- La$_{3}$BN (Cmcm): GGA-PBEsol volume 21.3 Å³ per atom
- HoCd (Pm$\bar{3}$m): r²SCAN volume 25.4 Å³ per atom